Computed values

rock-salt boron phosphide was studied in hybrid DFT (HSE06), where its calculated band gap equals 0.0 eV. Measurements on BP (zincblende, F-43m) find a band gap of 2.1 eV (300 K).

SrMg2Bi2 (space group P-3m1, no. 164) was studied in HSE06@PBE, where its calculated band gap equals 1.0 eV.